First-principles data

We ran r²SCAN on Nb1 Sb2 Si1 Ti4 (I4/mcm) and found that its Ti 3d PDOS per atom integrated over occupied states is 3.0, its normalized first moment of the occupied Ti 3d projected density of states about E<sub>F</sub> is -1.66 eV, its Nb 4d PDOS per atom integrated over occupied states is 4.5, its normalized first moment of the occupied Nb 4d projected density of states about E<sub>F</sub> is -2.32 eV, its Si 3p PDOS per atom integrated over occupied states is 3.1 and its normalized first moment of the occupied Si 3p projected density of states about E<sub>F</sub> is -3.62 eV.
When Hf1 I6 K2 O18 (R-3) is calculated with r²SCAN, the K 3p PDOS per atom integrated over occupied states is 6.0, the centroid of the occupied K 3p PDOS (E<sub>VBM</sub> = 0) is -10.92 eV, the Hf 5d PDOS per atom integrated over occupied states is 1.7, the centroid of the occupied Hf 5d PDOS (E<sub>VBM</sub> = 0) is -3.68 eV, the I 5p PDOS per atom integrated over occupied states is 2.2 and the centroid of the occupied I 5p PDOS (E<sub>VBM</sub> = 0) is -5.00 eV.
We ran r2SCAN+rVV10 on aluminum chloride oxide (Pmmn) and found that its Al 3p PDOS per atom integrated over occupied states is 0.7, its centroid of the occupied Al 3p PDOS (E<sub>VBM</sub> = 0) is -3.58 eV, its O 2p PDOS per atom integrated over occupied states is 5.2, its centroid of the occupied O 2p PDOS (E<sub>VBM</sub> = 0) is -3.18 eV, its Cl 3p PDOS per atom integrated over occupied states is 5.4 and its centroid of the occupied Cl 3p PDOS (E<sub>VBM</sub> = 0) is -1.55 eV.
When Au3 Ge2 Sb2 (C2/m) is calculated with r²SCAN, the Sb 5s PDOS per atom integrated over occupied states is 1.9, the normalized first moment of the occupied Sb 5s projected density of states about E<sub>F</sub> is -9.13 eV, the Sb 5p PDOS per atom integrated over occupied states is 3.2 and the normalized first moment of the occupied Sb 5p projected density of states about E<sub>F</sub> is -3.15 eV.
We ran r²SCAN on Hf6VAs2 (P-62m) and found that its Hf 5d PDOS per atom integrated over occupied states is 3.1, its normalized first moment of the occupied Hf 5d projected density of states about E<sub>F</sub> is -2.11 eV, its V 3d PDOS per atom integrated over occupied states is 4.0, its normalized first moment of the occupied V 3d projected density of states about E<sub>F</sub> is -1.62 eV, its As 4s PDOS per atom integrated over occupied states is 1.5 and its normalized first moment of the occupied As 4s projected density of states about E<sub>F</sub> is -12.15 eV.
We ran r2SCAN+rVV10 on C18H15F4IrNO (P-1) and found that its C 2p PDOS per atom integrated over occupied states is 2.6, its centroid of the occupied C 2p PDOS (E<sub>VBM</sub> = 0) is -5.91 eV, its O 2p PDOS per atom integrated over occupied states is 4.4, its centroid of the occupied O 2p PDOS (E<sub>VBM</sub> = 0) is -6.51 eV, its F 2p PDOS per atom integrated over occupied states is 5.0 and its centroid of the occupied F 2p PDOS (E<sub>VBM</sub> = 0) is -7.12 eV.
When Ba3 Nb2 O9 Sn1 (P-3m1) is calculated with r²SCAN, the Ba 5p PDOS per atom integrated over occupied states is 5.9, the centroid of the occupied Ba 5p PDOS (E<sub>VBM</sub> = 0) is -13.11 eV, the Sn 5s PDOS per atom integrated over occupied states is 1.7, the centroid of the occupied Sn 5s PDOS (E<sub>VBM</sub> = 0) is -4.63 eV, the Sn 5p PDOS per atom integrated over occupied states is 1.0 and the centroid of the occupied Sn 5p PDOS (E<sub>VBM</sub> = 0) is -5.51 eV.
We ran r²SCAN on O6 Rb3 Sb2 Y1 (P-3m1) and found that its Sb 5p PDOS per atom integrated over occupied states is 1.8, its centroid of the occupied Sb 5p PDOS (E<sub>VBM</sub> = 0) is -3.07 eV, its O 2p PDOS per atom integrated over occupied states is 5.1 and its centroid of the occupied O 2p PDOS (E<sub>VBM</sub> = 0) is -2.05 eV.
When CoAuSnSe3 (Cmcm) is calculated with r²SCAN, the Co 3d PDOS per atom integrated over occupied states is 7.7, the normalized first moment of the occupied Co 3d projected density of states about E<sub>F</sub> is -1.61 eV, the Au 5d PDOS per atom integrated over occupied states is 9.6, the normalized first moment of the occupied Au 5d projected density of states about E<sub>F</sub> is -4.35 eV, the Sn 5s PDOS per atom integrated over occupied states is 1.6 and the normalized first moment of the occupied Sn 5s projected density of states about E<sub>F</sub> is -6.68 eV.
When HfZrTiNiPd3As4 (Pm) is calculated with r²SCAN, the Hf 5d PDOS per atom integrated over occupied states is 3.1, the normalized first moment of the occupied Hf 5d projected density of states about E<sub>F</sub> is -3.20 eV, the Zr 4d PDOS per atom integrated over occupied states is 3.0, the normalized first moment of the occupied Zr 4d projected density of states about E<sub>F</sub> is -2.96 eV, the Ti 3d PDOS per atom integrated over occupied states is 2.9 and the normalized first moment of the occupied Ti 3d projected density of states about E<sub>F</sub> is -2.27 eV.
We ran r²SCAN on Co5 Rh1 Zr6 (Cmmm) and found that its Zr 4d PDOS per atom integrated over occupied states is 3.1, its normalized first moment of the occupied Zr 4d projected density of states about E<sub>F</sub> is -2.46 eV, its Co 3d PDOS per atom integrated over occupied states is 7.7, its normalized first moment of the occupied Co 3d projected density of states about E<sub>F</sub> is -2.48 eV, its Rh 4d PDOS per atom integrated over occupied states is 8.2 and its normalized first moment of the occupied Rh 4d projected density of states about E<sub>F</sub> is -3.40 eV.
When C6H4N2O2S3 (P21/c) is calculated with r2SCAN+rVV10, the N 2p PDOS per atom integrated over occupied states is 3.5, the centroid of the occupied N 2p PDOS (E<sub>VBM</sub> = 0) is -3.33 eV, the S 3p PDOS per atom integrated over occupied states is 3.0 and the centroid of the occupied S 3p PDOS (E<sub>VBM</sub> = 0) is -3.95 eV.
We ran r²SCAN on Al1 Ca2 Ga6 (P-3m1) and found that its Ga 4s PDOS per atom integrated over occupied states is 1.2, its normalized first moment of the occupied Ga 4s projected density of states about E<sub>F</sub> is -6.19 eV, its Ga 4p PDOS per atom integrated over occupied states is 2.3, its normalized first moment of the occupied Ga 4p projected density of states about E<sub>F</sub> is -3.37 eV, its Al 3p PDOS per atom integrated over occupied states is 2.3 and its normalized first moment of the occupied Al 3p projected density of states about E<sub>F</sub> is -3.68 eV.
We ran r²SCAN on In9 Ir4 Y11 (Cmmm) and found that its Y 4d PDOS per atom integrated over occupied states is 2.1, its normalized first moment of the occupied Y 4d projected density of states about E<sub>F</sub> is -2.19 eV, its Ir 5d PDOS per atom integrated over occupied states is 8.1, its normalized first moment of the occupied Ir 5d projected density of states about E<sub>F</sub> is -2.42 eV, its In 5s PDOS per atom integrated over occupied states is 1.1 and its normalized first moment of the occupied In 5s projected density of states about E<sub>F</sub> is -5.85 eV.
We ran r²SCAN on rock-salt vanadium(IV) carbide and found that its V 3d PDOS per atom integrated over occupied states is 3.8, its normalized first moment of the occupied V 3d projected density of states about E<sub>F</sub> is -3.84 eV, its C 2p PDOS per atom integrated over occupied states is 3.3 and its normalized first moment of the occupied C 2p projected density of states about E<sub>F</sub> is -4.61 eV.
We ran r²SCAN on MgCo2Ga2 (P4/m) and found that its Co 3d PDOS per atom integrated over occupied states is 8.0, its centroid of the occupied Co 3d PDOS (E<sub>VBM</sub> = 0) is -1.75 eV, its Ga 4s PDOS per atom integrated over occupied states is 1.2, its centroid of the occupied Ga 4s PDOS (E<sub>VBM</sub> = 0) is -7.18 eV, its Ga 4p PDOS per atom integrated over occupied states is 2.7 and its centroid of the occupied Ga 4p PDOS (E<sub>VBM</sub> = 0) is -3.78 eV.